Mg on Zr's site in Al3Zr (I4/mmm) (D023 structure) was studied in RPBE (remark: not checked against measurements), where its formation energy relative to that of Mg's most stable site (extreme Al-rich limit, where a native defect costs no energy) equals 0.00 eV, its formation energy relative to that of Mg's most stable site (extreme Zr-rich limit, where a native defect costs no energy) equals 2.33 eV and its formation energy relative to that of Mg's most stable site (chemical potentials midway between their two extremes) equals 0.70 eV.
Magnesium on the silicon site in MoSi2 (molybdenum disilicide) (#139) was studied in DFT-r2SCAN (remark: not checked against measurements), where its formation energy relative to that of Mg's most stable site (extreme Mo-rich limit, where a native defect costs no energy) equals 0.00 eV, its formation energy relative to that of Mg's most stable site (extreme Si-rich limit, where a native defect costs no energy) equals 2.91 eV and its formation energy relative to that of Mg's most stable site (chemical potentials midway between their two extremes) equals 0.00 eV.
An interstitial magnesium atom in CoSi2 (cobalt disilicide) (#225) was studied in DFT-r2SCAN (remark: not checked against measurements), where its formation energy relative to that of Mg's most stable site (extreme Co-rich limit, where a native defect costs no energy) equals 0.12 eV, its formation energy relative to that of Mg's most stable site (extreme Si-rich limit, where a native defect costs no energy) equals 0.00 eV and its formation energy relative to that of Mg's most stable site (chemical potentials midway between their two extremes) equals 0.00 eV.
Within RPBE, Mg on Ru's site in RuAl (Pm-3m) (remark: not checked against measurements) is found to have a formation energy relative to that of Mg's most stable site (extreme Ru-rich limit, where a native defect costs no energy) of 0.95 eV, a formation energy relative to that of Mg's most stable site (extreme Al-rich limit, where a native defect costs no energy) of 0.00 eV and a formation energy relative to that of Mg's most stable site (chemical potentials midway between their two extremes) of 0.00 eV.
Within DFT-r2SCAN, magnesium on the copper site in CuAl (#12) (4i Wyckoff site of Cu, closest atom Al at a distance of 2.49 Å, unit cell with β = 125°) (remark: not checked against measurements) is found to have a formation energy relative to that of Mg's most stable site (extreme Cu-rich limit, where a native defect costs no energy) of 1.23 eV, a formation energy relative to that of Mg's most stable site (extreme Al-rich limit, where a native defect costs no energy) of 0.33 eV and a formation energy relative to that of Mg's most stable site (chemical potentials midway between their two extremes) of 0.78 eV.
Within RPBE, magnesium on the nickel site in NiSi (nickel monosilicide) (#62) (remark: not checked against measurements) is found to have a formation energy relative to that of Mg's most stable site (extreme Ni-rich limit, where a native defect costs no energy) of 3.17 eV, a formation energy relative to that of Mg's most stable site (extreme Si-rich limit, where a native defect costs no energy) of 0.00 eV and a formation energy relative to that of Mg's most stable site (chemical potentials midway between their two extremes) of 1.30 eV.